First-principles data

NaFeMnO4 (space group Imma) (-0.75% [001] uniaxial strain) was studied in PBE, where its a equals 5.948 Å, its b equals 6.140 Å, its cell length c equals 8.713 Å, its ρ equals 4.128 g cm⁻³, its avg. NN distance rNN equals 1.976 Å and its minimum distance from Na to its nearest neighbors equals 2.148 Å.
Pb2SnTi3O9 (space group P-3m1) was studied in r²SCAN+rVV10, where its ΔEf equals -2.53 eV/atom.
delafossite LuAgO2 was studied in r2SCAN, where its calculated lowest direct band-gap energy E_dir equals 3.324 eV.
Al8C3Si3 (space group Cm) (-2% biaxial strain in the (001) plane) was studied in PBE, where its calculated band gap Eg equals 0.00 eV.
Within PBEsol, anatase (TiO2) (-2.4% [001] uniaxial strain) is found to have a total energy per atom referenced to zero strain of 2.338 meV atom⁻¹ and a tension-positive uniaxial stress of -2.696 GPa.
TaMoN (space group R3m) was studied in PET-OMAD-S (machine-learned potential), where its G_VRH equals 101.1 GPa, its aggregate Young's modulus Y (VRH) equals 272.0 GPa, its C11 equals 413.5 GPa, its C12 equals 205.5 GPa, its C13 equals 233.1 GPa and its C33 equals 465.4 GPa.
Hf2TiVO8 (space group Cm) was studied in CHGNet 0.3.0+D3(BJ) (machine-learned potential) (remark: without LO-TO splitting), where its ω_max(Γ) equals 804 cm^-1.
BaSrZr2O6 (space group P4/mmm) was studied in PET-OMat-S+D3(BJ) (machine-learned potential), where its cell volume per atom equals 14.6 Å³ per atom.